{"formula": "Ac2(CN2)NI", "sg": "Cmmm, No. 65", "xc": "r²SCAN", "closest C–N contact distance [Å]": 1.23, "closest Ac–N contact distance [Å]": 2.45, "closest Ac–I contact distance [Å]": 3.39}
{"formula": "C19H24Cl2N2O9", "sg": "P1", "xc": "r2SCAN+rVV10", "electron effective mass mn* (density of states) [m0]": 8.1, "NC (300 K) [cm^-3]": 5.8e+20, "energy separation to the next conduction band [eV]": 1.38, "hole effective mass [m0]": 11, "valence-band density-of-states effective mass [m0]": 8.1, "valence band effective density of states Nv at 300 K [cm^-3]": 5.8e+20}
{"formula": "Sr4PdAu", "sg": "C2/c, No. 15", "xc": "r2SCAN+rVV10", "Sr-4d N(EF) per eV per Sr atom": 0.68, "Pd-4d N(EF) per eV per Pd atom": 0.051, "Au-5d N(EF) per eV per Au atom": 0.024}
{"formula": "CsLiMgS2", "sg": "C2/m, No. 12", "xc": "r2SCAN+rVV10", "closest Li–S contact distance [Å]": 2.41, "closest Mg–S contact distance [Å]": 2.44, "closest Cs–S contact distance [Å]": 3.52}
{"formula": "zircon erbium vanadate", "xc": "r2SCAN shifted to the HSE06 gap", "refractive index for 589 nm light polarised normal to the c axis": 2.03, "refractive index along the c axis at 589 nm": 2.21}
{"formula": "ScVCl6", "sg": "C2/c, No. 15", "xc": "r2SCAN+U+rVV10", "average QTAIM atomic volume of Sc [Å³]": 9.5, "average QTAIM atomic volume of V [Å³]": 9.3, "average QTAIM atomic volume of Cl [Å³]": 29.2}
{"formula": "Y8PTe4Se3", "sg": "R-3m, No. 166", "xc": "r2SCAN+rVV10", "N(EF) including spin-orbit coupling [per eV per atom]": 0.37}
{"formula": "TiTa2Si", "sg": "Cmcm, No. 63", "xc": "r²SCAN", "magnitude of the Ta quadrupole coupling constant [MHz]": 758, "position of the highest-frequency peak in the tantalum NQR spectrum [MHz]": 146, "Si-site Vzz [×10²¹ V/m²]": 1.34, "quadrupole asymmetry parameter for silicon": 0.99}